Calculated properties

LDA predicts that the (110) surface of Ni2MnFe [P4/mmm] (3.7 Å film) (remark: doubtful: it includes the strain energy of another functional's geometry) has a surface energy of 2.8 J/m².
PBEsol predicts that a (1 0 0) slab of tetragonal Pt$_2$Si [I4/mmm] (thickness t = 9.9 Å) (remark: doubtful: it includes the strain energy of another functional's geometry) has a surface energy of 2.0 J/m².
PBE+D3 gives a (0 0 1) slab of NaCl-type CaSe (thickness t = 14.7 Å) a surface energy of 0.6 J/m².
PBEsol predicts that a (11$\bar{2}$0) slab of rhombohedral SeSnTeZn [R3m] (thickness t = 6.1 Å) has a surface energy of 0.4 J/m².
PBEsol gives a (1 1 0) slab of orthorhombic ordered Sn$_{0.5}$Si$_{0.5}$O$_2$ [C222$_1$] (thickness t = 5.1 Å) a surface energy of 0.4 J/m².
PBE gives the (11-20) surface of HfMoCN [P3m1] (8.9 Å film) (remark: doubtful: it includes the strain energy of another functional's geometry) a surface energy of 2.6 J/m².
vdW-DF-C09 gives a (0 1 0) slab of orthorhombic O$_4$TiW [Cmmm] (thickness t = 10.4 Å) a surface energy of 1.3 J/m².
MACE-MPA-0 (machine-learned potential) gives a (11$\bar{2}$0) slab of trigonal Al$_2$AsBi [P3m1] (thickness t = 6.4 Å) a surface energy of 0.3 J/m².
PBEsol predicts that a (0 0 1) slab of rock-salt NY [Fm$\bar{3}$m] (thickness t = 12.3 Å) (remark: doubtful: it includes the strain energy of another functional's geometry) has a surface energy of 1.1 J/m².
PBE predicts that a (0 1 0) slab of orthorhombic BaO$_2$S$_2$SrZn$_2$ [Amm2] (thickness t = 3.9 Å) (remark: doubtful: it includes the strain energy of another functional's geometry) has a surface energy of 0.6 J/m².
PBE gives the (010) surface of Bi2Sb2Se3Te3 [Cm] (4.2 Å film) a surface energy of 0.1 J/m².
PET-OMat-S (machine-learned potential) predicts that a (0 0 1) slab of monoclinic As$_4$Fe [C2/c] (thickness t = 8.9 Å) has a surface energy of 0.6 J/m².
PBE predicts that a (1 0 0) slab of orthorhombic GeNbNi$_2$ [Pmmn] (thickness t = 6.0 Å) has a surface energy of 1.8 J/m².
PBEsol predicts that a (1 1 0) slab of tetragonal GeMoSi [I4mm] (thickness t = 11.6 Å) (remark: doubtful: it includes the strain energy of another functional's geometry) has a surface energy of 2.2 J/m².
PBEsol predicts that a (0 0 1) slab of tetragonal Ag$_2$Sc [I4/mmm] (thickness t = 13.5 Å) (remark: doubtful: it includes the strain energy of another functional's geometry) has a surface energy of 1.6 J/m².
PET-MAD-S 1.6 (machine-learned potential) predicts that a (1 0 0) slab of tetragonal NRuTa [P4/nmm] (thickness t = 6.0 Å) has a surface energy of 3.0 J/m².
MACE-MPA-0 (machine-learned potential) predicts that a (0 0 1) slab of monoclinic Ag$_2$Ni$_3$Sn$_2$ [C2/m] (thickness t = 5.0 Å) has a surface energy of 1.0 J/m².
PBEsol gives the (0001) surface of BaSn3 [P63/mmc] (10.8 Å film) a surface energy of 0.4 J/m².
rev-vdW-DF2 gives the (010) surface of TiTaNbC3 [Imm2] (4.4 Å film) (remark: doubtful: it includes the strain energy of another functional's geometry) a surface energy of 2.1 J/m².
PBE gives a (11$\bar{2}$0) slab of rhombohedral ordered Ga$_{0.5}$Al$_{1.5}$O$_3$ [R$\bar{3}$] (thickness t = 7.3 Å) (remark: doubtful: it includes the strain energy of another functional's geometry) a surface energy of 1.5 J/m².
RPBE gives a (1 1 0) slab of β-Sn [I4$_1$/amd] (thickness t = 16.5 Å) a surface energy of 0.4 J/m². Experiment gives Sn (I41/amd) a mean surface energy of 0.685 J/m² (in Sn vapour, wire stretching).
PET-OMat-S (machine-learned potential) predicts that a (11$\bar{2}$0) slab of rhombohedral MgN$_2$Zr [R$\bar{3}$m] (thickness t = 9.7 Å) has a surface energy of 2.3 J/m².
PBE gives a (10$\bar{1}$0) slab of rhombohedral AuPt [R$\bar{3}$m] (thickness t = 6.6 Å) a surface energy of 1.2 J/m².
SevenNet-0+D3(BJ) (machine-learned potential) gives a (0001) slab of hexagonal Mo$_3$NaS$_3$ [P6$_3$/m] (thickness t = 8.9 Å) a surface energy of 1.2 J/m².